Simulation summary

With PET-OMat-S (machine-learned potential), we obtain for orthorhombic ZrNbSi4 in F222 a Hill shear modulus of 110.4 GPa and a modulus of elasticity (Hill average) of 263.4 GPa.
Calculations on WO3 in Cmcm (-1% uniaxial strain along [100]) with MACE-MPA-0 (machine-learned potential) yield an E(ε) − E(0) of 0.815 meV per atom and an applied uniaxial stress (σ > 0 for tension) of -1.824 GPa.
Calculations on rhombohedral Hf2ZrN2 in R-3m (-1.2% equibiaxial strain in (10-10)) with DFT (PBE) yield a (10-10) out-of-plane strain of 0.736 %.
Calculations on B2 WMo in Pm-3m (+0.75% equibiaxial strain in (001)) with PET-MAD-S 1.6 (machine-learned potential) yield a V/N of 16.0 Å³/atom.
Calculations on NbCrCSi in P4/mmm with MACE-MPA-0 (machine-learned potential) yield a formation enthalpy of 0.15 eV atom⁻¹.
With DFT (PBE), we obtain for In3Al4P4As3 in R3m a formation enthalpy of -0.38 eV atom⁻¹.
Calculations on tetragonal Sr2SnNbO6 in P4/mmm with SevenNet-0 (machine-learned potential) (remark: without LO-TO splitting) yield a highest-frequency Γ mode without LO–TO splitting of 617 cm^-1.
Calculations on monoclinic Bi2RuFeO6 in C2/m with MACE-MPA-0 (machine-learned potential) yield a bulk modulus B of 106 GPa.